Computed values

We ran HSE on a neutral Hf-on-Zr antisite in Hf2ZrCr2N5 (R-3m) (40-atom cell) and found that its net μ_spin per cell is 22.52 Bohr magnetons and its largest local magnetic moment (spin contribution) is 2.678 Bohr magnetons.

When trigonal SrAlSi₂ (P3̄m1, trigonal) is calculated with MACE-MPA-0 (machine-learned potential), the bulk modulus is 58 GPa.

We ran GGA-PBEsol on cubic IrCo₂Ga (F4̄3m, cubic) and found that its volume is 12.2 Å^3/atom.

When a neutral Li interstitial in Pb7SSe4Te2 (C2/m) (42-atom cell, from the pure elements) is calculated with r2SCAN+rVV10 (remark: doubtful), the E_form is -0.29 eV.